Ti3Co3GeSi2 (space group P-6, #174); DFT-PBEsol; lattice constant a 6.012 Å; length of lattice vector c 3.667 Å; ρ 6.499 g cm⁻³; mean distance to the closest neighbouring atom 2.394 Å; mean interatomic distance between cobalt and its 12 nearest neighbouring atoms 2.610 Å
Pb3SSeTe (space group I4mm, #107), (100) surface plane, thickness t = 6.5 Å; hybrid DFT (HSE06); calculated Eg (direct) 1.206 eV
SnGe2CSi8 (space group P1, #1); DFT-PBE; density of states N(E) averaged over approximately EF ± 0.4 eV 0.083 states/eV per atom
cadmium(II) telluride, (110) surface plane, thickness t = 13.8 Å; PBEsol+D3; surface energy σ 0.42 J/m²